formula; symmetry; system; theory; remark; result
IrSbSe; Pmn21; -; BEEF-vdW; doubtful: the gap is so narrow that the bands may be crossed or inverted; theoretical direct band gap 0.921 eV
AuNbTiZr; P4mm, no. 99; -; r²SCAN+SOC; -; electronic DOS in a window of about ±0.2 eV centered on the Fermi energy 1.002 states/eV per atom
MnPtNi4; Cmmm; -0.75% uniaxial strain along [100]; SevenNet-l3i5 (machine-learned potential); -; cell volume per atom 12 A^3/atom
BaLa2SnO6; R3; on the lattice of SrLa2SnO6; hybrid DFT (HSE06); -; lowest optical-branch frequency at the BZ center (negative for an imaginary mode) 99.39 cm^-1